crystal & case & method & remark & areal density of contacts from the film's Hf to the electrode's Ti [per nm²] & shortest length of contacts from the film's Hf to the electrode's Ti [Å] & mean length of contacts from the film's Hf to the electrode's Ti [Å] \\
\hline
orthorhombic (Pca2_1) HfO$_2$(001) ferroelectric capacitor with Ti-terminated TiN(111) electrodes at zero bias & 8 cation planes thick, rock-salt TiN strained to fit the film, abrupt single-domain model, polarization counted from cubic fluorite, with 1/2 O added and 1/2 H added for each outermost cation at its top interface, polarized toward the top interface, at the interface that the polarization points toward & r2SCAN+rVV10 & not checked against measurements & 29.3 & 2.82 & 3.42 \\